When the gas-phase dissociative electron attachment e⁻ + TiCl3(OSiMe3) → TiCl2(OSiMe3) + Cl⁻ is calculated with ωB97M-V//ωB97X-D3(BJ) (remark: not checked against measurements), the 0 K thermochemical threshold energy is 0.22 eV.
When the gas-phase dissociative electron attachment e⁻ + 2-C5F8 → CF3CCCF2CF2 + F⁻ (parent molecule: octafluoro-2-pentyne) is calculated with ωB97M-V//ωB97X-D3(BJ) (remark: not checked against measurements), the 0 K thermochemical threshold energy is 2.01 eV.
When the loss of H⁻ from Si(O)H<sub>2</sub> on gas-phase electron attachment to leave neutral Si(O)H is calculated with r²SCAN-D4//ωB97X-D3(BJ) (remark: not checked against measurements), the 0 K thermochemical threshold energy is 2.64 eV.
We ran r²SCAN-D4//ωB97X-D3(BJ) on the electron-impact fragmentation of SeF<sub>5</sub> gas into the cation SeF<sub>4</sub>⁺ and the atomic anion F⁻ (remark: not checked against measurements) and found that its 0 K thermochemical threshold energy is 10.40 eV.
When the gas-phase dissociative electron attachment e⁻ + TeCl(OMe) → TeCl⁻ + OCH3 is calculated with CCSD(T)//ωB97X-D3(BJ) (remark: not checked against measurements), the 0 K thermochemical threshold energy is -0.02 eV.
We ran CCSD(T)//ωB97X-D3(BJ) on the loss of O⁻ from CF<sub>3</sub>NO on gas-phase electron attachment to leave neutral CF<sub>3</sub>N (parent molecule: trifluoronitrosomethane) (remark: not checked against measurements) and found that its 0 K thermochemical threshold energy is 3.62 eV.
We ran ωB97M-V//ωB97X-D3(BJ) on the gas-phase ion-pair formation e⁻ + SnMe(NH2)3 → Sn(NH2)3⁺ + CH3⁻ + e⁻ (remark: not checked against measurements; a structure keeps a stray imaginary mode) and found that its 0 K thermochemical threshold energy is 9.32 eV.
When the gas-phase reaction e + ZrHCl → ZrCl + H⁺ + 2e is calculated with B2GP-PLYP-D3(BJ)//ωB97X-D3(BJ) (remark: not checked against measurements; a ground state's spin is unsure), the 0 K thermochemical threshold energy is 16.65 eV.
When the formation of [SiCl<sub>3</sub>]⁻ together with rearranged [SiH<sub>3</sub>O]⁺ by electron impact on SiCl<sub>3</sub>(OSiH<sub>3</sub>)(g) is calculated with CCSD(T)//ωB97X-D3(BJ) (remark: not checked against measurements), the 0 K thermochemical threshold energy is 9.13 eV.
When the electron-impact fragmentation of AlHCl₂ gas into the cation AlCl₂⁺ and the atomic anion H⁻ is calculated with CCSD(T)//ωB97X-D3(BJ) (remark: not checked against measurements), the 0 K thermochemical threshold energy is 10.69 eV.
When the electron-impact fragmentation of VOCl<sub>3</sub> gas into the cation VOCl<sub>2</sub>⁺ and the atomic anion Cl⁻ is calculated with CCSD(T)//ωB97X-D3(BJ) (remark: not checked against measurements; some of this molecule's thresholds have a large triples correction), the 0 K thermochemical threshold energy is 9.62 eV.
We ran r²SCAN-D4//ωB97X-D3(BJ) on the gas-phase dissociative ionization e⁻ + ZnMe(CF3) → ZnMe + CF3⁺ + 2 e⁻ (remark: not checked against measurements) and found that its 0 K thermochemical threshold energy is 12.11 eV.
When the gas-phase dissociative ionization e⁻ + CHFClI → CFClI + H⁺ + 2 e⁻ is calculated with CCSD(T)//ωB97X-D3(BJ), the 0 K thermochemical threshold energy is 17.66 eV.
When the gas-phase dissociative ionization e⁻ + LaEtCl2 → LaCl2⁺ + C2H5 + 2 e⁻ is calculated with CCSD(T)//ωB97X-D3(BJ) (remark: not checked against measurements), the 0 K thermochemical threshold energy is 8.67 eV.
When the formation of the CO⁺/MnI(CO)<sub>3</sub>⁻ ion pair in electron collisions with free MnI(CO)<sub>4</sub> molecules is calculated with B2GP-PLYP-D3(BJ)//ωB97X-D3(BJ) (remark: not checked against measurements; the double hybrid and the other functionals disagree; spin-contaminated), the 0 K thermochemical threshold energy is 13.85 eV.
We ran PBE0-D3(BJ)//ωB97X-D3(BJ) on the gas-phase dissociative electron attachment e⁻ + NEt2 → CH3CHNCH2CH3 + H⁻ (parent molecule: diethylaminyl radical) (remark: not checked against measurements) and found that its 0 K thermochemical threshold energy is 0.77 eV.